When the gas-phase dissociative electron attachment e⁻ + VPhCl3 → VPhCl2 + Cl⁻ is calculated with PBE0-D3(BJ)//ωB97X-D3(BJ) (remark: not checked against measurements), the thermochemical threshold energy at 0 K is -0.16 eV.
We ran r²SCAN-D4//ωB97X-D3(BJ) on the gas-phase dissociative ionization e⁻ + CoCp(thf) → CoCp⁺ + THF + 2 e⁻ (thf: tetrahydrofuran) (remark: not checked against measurements) and found that its thermochemical threshold energy at 0 K is 7.94 eV.
We ran CCSD(T)//ωB97X-D3(BJ) on the gas-phase ion-pair formation e⁻ + Mo(SiH3)F5 → Mo(SiH3)F4⁺ (rearranged) + F⁻ + e⁻ (remark: not checked against measurements; some of this molecule's thresholds have a large triples correction) and found that its thermochemical threshold energy at 0 K is 7.64 eV.
We ran PBE0-D3(BJ)//ωB97X-D3(BJ) on the gas-phase dissociative ionization e⁻ + Hf(GeH3)(NMe2)3 → Hf(NMe2)3 + GeH3⁺ + 2 e⁻ (remark: not checked against measurements) and found that its thermochemical threshold energy at 0 K is 11.13 eV.
When the gas-phase ion-pair formation e⁻ + LaCl3(NMe3) → LaCl3⁻ + NMe3⁺ + e⁻ is calculated with B2GP-PLYP-D3(BJ)//ωB97X-D3(BJ) (remark: not checked against measurements), the thermochemical threshold energy at 0 K is 7.89 eV.
When the gas-phase dissociative electron attachment e⁻ + S(NEt2)2 → S(NEt2) + NEt2⁻ is calculated with r²SCAN-D4//ωB97X-D3(BJ) (remark: not checked against measurements), the thermochemical threshold energy at 0 K is 1.07 eV.
When the gas-phase dissociative ionization e⁻ + Mg(EtCp)F → Mg(EtCp)⁺ + F + 2 e⁻ is calculated with ωB97M-V//ωB97X-D3(BJ) (remark: not checked against measurements), the thermochemical threshold energy at 0 K is 12.43 eV.
When the gas-phase dissociative ionization e⁻ + NbHEt4 → NbEt4 + H⁺ + 2 e⁻ is calculated with r²SCAN-D4//ωB97X-D3(BJ) (remark: not checked against measurements), the thermochemical threshold energy at 0 K is 15.99 eV.
When the gas-phase dissociative ionization e⁻ + P(NEt2)2(OH) → P(NEt2)2 + OH⁺ + 2 e⁻ is calculated with ωB97M-V//ωB97X-D3(BJ) (remark: not checked against measurements), the thermochemical threshold energy at 0 K is 17.14 eV.
When the gas-phase dissociative ionization e⁻ + BMe2(CH2Ph) → BMe(CH2Ph)⁺ (rearranged) + CH3 + 2 e⁻ is calculated with r²SCAN-D4//ωB97X-D3(BJ) (remark: not checked against measurements), the thermochemical threshold energy at 0 K is 9.76 eV.
We ran B2GP-PLYP-D3(BJ)//ωB97X-D3(BJ) on the gas-phase ion-pair formation e⁻ + Pt(MeCp)Me2(NH2) → Pt(MeCp)Me2⁺ + NH2⁻ + e⁻ (remark: not checked against measurements) and found that its thermochemical threshold energy at 0 K is 8.08 eV.
We ran CCSD(T)//ωB97X-D3(BJ) on the formation of the C₂H₄⁺/Ni(CO)₂⁻ ion pair in electron collisions with free Ni(C₂H₄)(CO)₂ molecules (remark: not checked against measurements; some of this molecule's thresholds have a large triples correction; spin-contaminated) and found that its thermochemical threshold energy at 0 K is 11.58 eV.
When the gas-phase ion-pair formation e⁻ + Ti(SiH3)(NMe2)3 → Ti(NMe2)3⁺ + SiH3⁻ + e⁻ is calculated with PBE0-D3(BJ)//ωB97X-D3(BJ) (remark: not checked against measurements), the thermochemical threshold energy at 0 K is 6.71 eV.
We ran CCSD(T)//ωB97X-D3(BJ) on the gas-phase dissociative electron attachment e⁻ + SnCl3(NMe2) → SnCl3⁻ + NMe2 (remark: not checked against measurements) and found that its thermochemical threshold energy at 0 K is -1.48 eV.
We ran PBE0-D3(BJ)//ωB97X-D3(BJ) on the gas-phase dissociative ionization e⁻ + MgCp(SiMe3) → MgCp + SiMe3⁺ + 2 e⁻ (remark: not checked against measurements) and found that its thermochemical threshold energy at 0 K is 8.59 eV.
When the gas-phase dissociative electron attachment e⁻ + BMe2(hfac) → BMe2⁻ + hfac (hfac: hexafluoroacetylacetonato) is calculated with B2GP-PLYP-D3(BJ)//ωB97X-D3(BJ) (remark: not checked against measurements), the thermochemical threshold energy at 0 K is 5.76 eV.
We ran r²SCAN-D4//ωB97X-D3(BJ) on the gas-phase ion-pair formation e⁻ + Hf(NMe2)(OH)2 → Hf(OH)2⁻ + NMe2⁺ (rearranged) + e⁻ (remark: not checked against measurements) and found that its thermochemical threshold energy at 0 K is 9.63 eV.